r²SCAN+rVV10 run on 2×1-reconstructed Si(100) slab with both atoms of every dimer singly H-terminated, surface Si atom (bonded to H and 3 Si, and to B of the adsorbate; 0.1 Å below the adsorbate-free surface's top heavy atom) beside intact adsorbed BH3, surface coverage 0.85 nm⁻² finished: bond length Si-H = 1.64 Å, shortest bond length Si-Si = 2.34 Å, longest bond length Si-Si = 2.44 Å, bond length Si-B (to the adsorbate) = 2.24 Å